amorphous oxide of In and Ga in the atomic ratio 1:2, O atom (bonded to 3 Ga; 3.71 Å from the defect) at interstitial H (charge +1; as a hydroxyl; nearest metals Ga at 2.3 Å, In at 2.5 Å, In at 2.5 Å, Ga at 2.7 Å and Ga at 2.9 Å) / r²SCAN (remark: not checked against measurements; a learned potential made the glass; without the cell's charged background, about 0.2 eV higher per unit of positive charge; with the core hole its sign may differ) / O 1s binding energy shift without final-state effects, relative to the O average in the defect-free film: -0.40 eV / defect-induced initial-state shift in the O 1s binding energy of the same atom: 0.14 eV
2×1-reconstructed (100) face of germanium with each row consisting of identically oriented OH–Ge–Ge–H dimers, band of the O-H stretch of OH bonded to Ge (one mode per cell) at the reacting site after the step O-H* + Hf(NEtMe)4 → O-Hf(NEtMe)3* + HNEtMe, 1.3 nm² cell / r²SCAN+rVV10 (remark: the product may have lower forms) / mean length of the bonds involved in the stretch: 0.967 Å / k_∥ (Cartesian, interatomic, along the bond): 48.3 eV/Å²